[HSE] cubic K2ScIO6 (Fm-3m): calculated band gap = 3.74 eV
[HSE] rhombohedral SrLa2Re4O12 (R3): calculated band gap = 1.87 eV
[HSE] orthorhombic Ca2SBr2 (Pnma): calculated band gap = 3.65 eV
[r²SCAN] orthorhombic Mn3B2 (Cmmm): calculated band gap = 0.00 eV
[HSE] rhombohedral Ca2SnI3 (R-3m): calculated band gap = 1.25 eV
[r²SCAN] LiO2 (Fdd2), no spin: calculated band gap = 0.25 eV
[r2SCAN+D4] As2TeSe2 (R-3m): calculated band gap = 0.00 eV [expt.: As2TeSe2 (amorphous): optical gap 1.01 eV (optical absorption edge)]
[r2SCAN+rVV10] trigonal ordered ZnTe0.5S0.5 (P3): calculated band gap = 0.69 eV [expt.: ZnTe0.5S0.5 (alloy): band gap 2.36 eV]
[r²SCAN] InNbS2 (P-6m2): calculated band gap = 0.00 eV
[an optimally tuned hybrid with spin-orbit coupling] tetragonal Ca2CdO3 (I4/mmm): calculated band gap = 3.78 eV
[r²SCAN] hexagonal Ta2Mn3Co (P63/mmc): calculated band gap = 0.00 eV
[HSE] trigonal SrCd2Sb2 (P-3m1): calculated band gap = 0.64 eV
[HSE] orthorhombic chromium germanium tritelluride (CrGeTe3) (Fdd2): calculated band gap = 0.39 eV [expt.: CrGeTe3 (phase not stated): band gap 0.86 eV (77 K, at surface of bulk sample, scanning tunnelling spectroscopy)]
[HSE] Bi2UO6 (P21/c): calculated band gap = 3.54 eV
[HSE] chalcopyrite ZnGeSb2: calculated band gap = 0.59 eV
[r2SCAN+rVV10] orthorhombic Mn3AgAsTe2 (Imm2): calculated band gap = 0.34 eV